The reaction Ru(tmm)(CO)3 → Ru(tmm)(CO)2* + CO* (Ru(tmm)(CO)3 = tricarbonyl(trimethylenemethane)ruthenium) at a full inhibitor layer of aniline (bound by aniline → aniline*; 1.8 per nm²), less one molecule per cell, on bare Pt(111) surface (A = 1.67 nm², P = 10 Pa) was studied in transition-state theory on rev-vdW-DF2//r2SCAN+rVV10 (remark: not checked against measurements; with estimated vibrations), where its Arrhenius Ea of the reaction from the adsorbed state at 250 °C equals 0.32 eV, its log10[k(250 °C)/s⁻¹] for the adsorbed precursor state reacting equals 10.0, its base-10 logarithm of the reverse rate coefficient in s⁻¹ at 250 °C equals 7.8 and its log10(forward TOF / s⁻¹) at 250 °C, without the back reaction equals 4.2.
The reaction Hf(NMe2)4 → C8H23HfN4* + H* (by C-H scission; Hf(NMe2)4 = tetrakis(dimethylamido)hafnium) at a full inhibitor layer of 1,3-dimethylimidazol-2-ylidene (bound by IMe → C5H7N2* + ½ H2; 3.4 per nm²), less one molecule per cell, on bare Cu(111) surface (A = 1.48 nm², P = 10 Pa) was studied in transition-state theory on optB88-vdW//r2SCAN+rVV10 (remark: not checked against measurements; from a constrained structure, not a true saddle; its electronic state is in doubt; the inhibitors move aside, over an unknown barrier; with estimated vibrations), where its Arrhenius Ea of the reaction from the adsorbed state at 250 °C equals 1.69 eV, its log10[k(250 °C)/s⁻¹] for the adsorbed precursor state reacting equals -6.4 and its decadic logarithm of the reaction probability per incident molecule at 250 °C equals -14.9.
Within transition-state theory on optB88-vdW//r2SCAN+rVV10, the reaction O-H* + Hf(NMe2)4 → O-Hf(NMe2)3* + HNMe2 (Hf(NMe2)4 = tetrakis(dimethylamido)hafnium) at a full inhibitor layer of acetylacetone (enol) (bound by Hacac + OH* → C5H7O2* + H2O; 3.3 per nm²), less one molecule per cell, on amorphous HfO2 with 6.7×10¹⁴ OH/cm² (A = 1.19 nm², P = 10 Pa) (remark: not checked against measurements; a surface atom is drawn up, over an unknown barrier; an unconfirmed saddle; one patch of a glass that a learned potential made; with estimated vibrations) is found to have an Arrhenius Ea of the reaction from the adsorbed state at 250 °C of 1.32 eV, a log10[k(250 °C)/s⁻¹] for the adsorbed precursor state reacting of -3.9, a base-10 logarithm of the reverse rate coefficient in s⁻¹ at 250 °C of 5.2 and a decadic logarithm of the reaction probability per incident molecule at 250 °C of -14.5.
Within transition-state theory on rev-vdW-DF2//r2SCAN+rVV10, the reaction N-H* + TiCl4 → N-TiCl3* + HCl at a full inhibitor layer of acetic acid (bound by AcOH + NH2* → C2H3O2* + NH3; 4.3 per nm²) on amorphous Si3N4 with surface densities of 4.3 NH2 and 4.3 NH per nm² (A = 1.16 nm², P = 10 Pa) (remark: not checked against measurements; its edge-sharing tetrahedra may be unusually reactive; one patch of a glass that a learned potential made; the slab has a lower form; with estimated vibrations) is found to have an Arrhenius Ea of the reaction from the adsorbed state at 250 °C of 1.28 eV, a log10[k(250 °C)/s⁻¹] for the adsorbed precursor state reacting of 0.8, a base-10 logarithm of the reverse rate coefficient in s⁻¹ at 250 °C of 9.0 and a decadic logarithm of the reaction probability per incident molecule at 250 °C of -9.0.
The reaction O-H* + Ru(acac)2(CO)2 → O-Ru(acac)(CO)2* + Hacac (Ru(acac)2(CO)2 = bis(acetylacetonato)dicarbonylruthenium) on amorphous Ta2O5 with 4.7×10¹⁴ OH/cm² (A = 1.27 nm², P = 10 Pa) was studied in transition-state theory on ωB97M-V//r2SCAN+rVV10 (remark: r2SCAN+rVV10 missed its lab check on sticking probabilities; crowded by its periodic images; one patch of a glass that a learned potential made; the saddle may be that of another motion; the slab has a lower form), where its Arrhenius Ea of the reaction from the adsorbed state at 250 °C equals 1.39 eV, its log10[k(250 °C)/s⁻¹] for the adsorbed precursor state reacting equals 0.1, its base-10 logarithm of the reverse rate coefficient in s⁻¹ at 250 °C equals 10.0 and its decadic logarithm of the reaction probability per incident molecule at 250 °C equals -4.8.
Within transition-state theory on ωB97M-V//r2SCAN+rVV10, the reaction O-H* + HfCpCl3 → O-Hf(C5H5)Cl2* + HCl (HfCpCl3 = trichloro(cyclopentadienyl)hafnium) on amorphous Al2O3 with 7.2 OH per nm² (1.11 nm² cell, gas at 10 Pa) (remark: r2SCAN+rVV10 missed its lab check on sticking probabilities; a higher saddle may lie on the way; a lower path may exist; includes a surface proton's move; one patch of a glass that a learned potential made; other bonds change too; the slab has a lower form; with estimated vibrations) is found to have an Arrhenius Ea of the reaction from the adsorbed state at 250 °C of 1.03 eV and a log10[k(250 °C)/s⁻¹] for the adsorbed precursor state reacting of 3.6.
Within transition-state theory on optB88-vdW//r2SCAN+rVV10, the reaction Ru(tmm)(CO)3 → C7H5O3Ru* + H* (by C-H scission, and then H2O leaves to the gas, taking the surface's OH with it; Ru(tmm)(CO)3 = tricarbonyl(trimethylenemethane)ruthenium) on wurtzite CoO(0001) with 5.7 bridging OH per nm² (a model of cobalt's native oxide) (1.40 nm² cell, gas at 10 Pa) (remark: r2SCAN+rVV10 missed its lab check on sticking probabilities; a lower path may exist; this method nearly closes the oxide's gap; with estimated vibrations) is found to have an Arrhenius Ea of the reaction from the adsorbed state at 250 °C of 0.78 eV, a log10[k(250 °C)/s⁻¹] for the adsorbed precursor state reacting of 5.0, a base-10 logarithm of the reverse rate coefficient in s⁻¹ at 250 °C of 8.3 and a decadic logarithm of the reaction probability per incident molecule at 250 °C of -9.1.
The reaction SiH(NMe2)3 → Si(NMe2)3* + H* (SiH(NMe2)3 = tris(dimethylamino)silane) at a full inhibitor layer of butanethiol (bound by BuSH → C4H9* + S* + ½ H2; 2.7 per nm²) on bare W(110) surface (A = 1.48 nm², P = 10 Pa) was studied in transition-state theory on r2SCAN+rVV10 (remark: not checked against measurements; with estimated vibrations), where its Arrhenius Ea of the reaction from the adsorbed state at 250 °C equals 1.72 eV, its log10 of the forward prefactor in s⁻¹ at 250 °C, with the adsorbed state as the initial state equals 10.3, its log10[k(250 °C)/s⁻¹] for the adsorbed precursor state reacting equals -6.2, its base-10 logarithm of the reverse rate coefficient in s⁻¹ at 250 °C equals -2.4 and its decadic logarithm of the reaction probability per incident molecule at 250 °C equals -17.3.